crystal & case & method & remark & result \\
\hline
LaScO$_3$ crystallized in a perovskite lattice & coherent (001) layer, biaxial misfit strain u$_m$ = 0%, Pnma phase, pseudo-cubic axes ordered a ≤ b & LDA & the same calculation in PBEsol on the r2SCAN+rVV10 structure missed its lab check & a-axis high-frequency permittivity ε$_∞$ 5.15; high-frequency relative permittivity ε$_∞$ in the b direction 5.00; ε$_∞$ along c 5.15 \\
S adsorbed on free-standing single-layer 2H-MoTe$_2$ & - & HSE06 & not checked against measurements & binding energy of the free neutral atom to the sheet (positive if bound) 1.82 eV \\
Ti-doped Rh Σ5 (310)[001] symmetric tilt grain boundary (fcc) & replacing rhodium 2.3 Å from the grain-boundary plane, one solute atom for every 0.91 nm² & r²SCAN & this method missed its lab check & E$_{seg}$ relative to a substitutional site in bulk Rh (negative if bound) -0.08 eV \\
glassy Si$_2$N$_2$O & one Kr atom, bottleneck in one amorphous cell, ringed by 6 Si, 5 N and 1 O atoms, centred 1.81 Å from the closest atom of the unperturbed matrix, shortest contact d(Kr–N) = 2.46 Å & PBE0-D3(BJ) on r²SCAN+rVV10 geometries & not checked against measurements; a learned potential made the glass & energy barrier for permeation from the gas phase to the highest saddle point on the most favourable path through the glass 5.72 eV; diffusion barrier (highest point on the lowest-barrier path through the glass, relative to the lowest-energy site) 4.45 eV \\
SiI$_4$ on amorphous Al$_2$O$_3$ with 7.2 OH/nm² & non-dissociative adsorption, θ = 0.90 nm⁻² & r²SCAN+rVV10 & not checked against measurements; one small patch, and a learned potential made the glass; the surface is metastable, as it has a lower form; at best metastable, as a reacted form is lower in r2SCAN+rVV10 & energy of adsorption, negative when adsorption is favorable -0.82 eV \\
Cu at the coincidence interface of Mo(001) with TiN(001) & one solute atom per 0.79 nm², matched at 8:9 surface cells, rotated by 45°, TiN strained by -0.7% and -0.7% & r²SCAN & not checked against measurements; an idealized interface, with no sites tried inside the TiN & impurity segregation energy from substitutional solution in bulk molybdenum, energetically most favourable site (negative if bound) -2.33 eV \\
Σ5 (430)/(100)[001] asymmetric tilt grain boundary in fluorite CoSi2 & - & PBEsol & not checked against measurements; may include another fault beside the boundary; a lower structure may exist & work of separation per unit area 3.38 J/m² \\
β-Si$_3$N$_4$(0001) slab carrying 6.0 OH and 6.0 NH surface groups per nm² & reaction OH* + Hacac → acac* + H2O (Hacac = acetylacetone (enol)), 1.50 nm² slab cell, gas phase at 10 Pa & transition-state theory on optB88-vdW//r²SCAN+rVV10 & r2SCAN+rVV10 missed its lab check on sticking probabilities; the slab has a lower form & log10 of the net rate per site in s⁻¹ at 150 °C, ignoring competing reactions -16.5; log10 of the net rate per site in s⁻¹ at 250 °C, ignoring competing reactions -13.6; log10 of the net rate per site in s⁻¹ at 350 °C, ignoring competing reactions -11.7; log10 of the net rate per site in s⁻¹ at 450 °C, ignoring competing reactions -10.2 \\